Simulation summary

dried amorphous SiO2, with strained, exposed Si and 1.4 free OH per nm², surface Si atom (bonded to 4 O, and to N of the adsorbate; 1.4 Å below the adsorbate-free surface's top heavy atom) beside intact adsorbed Zr(NEtMe)4, coverage 0.69 per nm²
functional: r²SCAN+rVV10
remark: one small patch, and a learned potential made the glass; the surface is metastable, as it has a lower form; at best metastable, as a reacted form is lower
shortest Si–O bond length: 1.69 angstrom
d<sub>max</sub>(Si–O): 1.90 angstrom
surface–adsorbate Si–N bond length: 1.82 angstrom

bare GaAs(110) surface, Si atom (bonded to 4 O) of intact adsorbed Si(OEt)4, coverage 0.74 per nm²
functional: r²SCAN+rVV10
shortest Si–O bond length: 1.61 angstrom
d<sub>max</sub>(Si–O): 1.66 angstrom
vertical offset Δz from the highest non-H atom of the pre-adsorption surface: 2.3 angstrom